[DFT-LDA] wurtzite Al0.67Sc0.33N containing 16.7 at.% yttrium relative to total cations, (0001)-oriented film at -1% biaxial strain, single Al24Sc16Y8N48 special quasirandom structure (remark: not checked against measurements): static permittivity perpendicular to c (at fixed strain) = 10.95, static permittivity along c (at fixed strain) = 15.84
[r2SCAN+rVV10//rev-vdW-DF2] Co(CH2CHCH2)(ads) → Co(CH2CHCH)(ads) + H(ads) on the Co(0001) surface (remark: this method puts whole depositions too far uphill): reaction energy (each species adsorbed separately) = -0.25 eV